Calculated properties

PBEsol run on P42/nmc La:HfO2 (6.25% La on the cation sublattice, 1.56% compensating V_O on the O sublattice, dopants filling adjacent (010) cation planes in sequence, indexed in the polar-phase cell), Hf30La2O63 cell at its equilibrium lattice parameters (remark: not checked against measurements; the tetragonal cell is distorted, and is tetragonal only on average) finished: computed band gap (counting any defect levels) = 4.1 eV
HSE06 on r2SCAN+rVV10 geometries run on polar o-HfO2 co-doped with cation-site Gd (6.25%) and anion-site F (3.12%), zero stress, single Hf30Gd2O62F2 SQS, lowest-energy unconstrained switching path found, 32 f.u. reversed (remark: 4f levels left out) finished: computed band gap (at the transition state) = 6.0 eV
HSE06 on r2SCAN+rVV10 geometries run on Ca-Ti co-doped wurtzite AlN with 16.7% Ca and 16.7% Ti on the cation sites, (0001) film, in-plane biaxial strain +2%, a single quasi-random Al32Ca8Ti8N48 configuration, best (lowest) unconstrained path found for reversing P in 48 f.u. finished: computed band gap (at the transition state) = 2.6 eV
HSE06 on r2SCAN+rVV10 geometries run on Zn-Si co-doped wurtzite Al0.67Sc0.33N with 4.17% Zn and 4.17% Si on the cation sites, 0 GPa, one Al28Sc16Si2Zn2N48 quasirandom supercell, spatially uniform +P to −P switching through P6_3/mmc finished: computed band gap (at the transition state) = 2.9 eV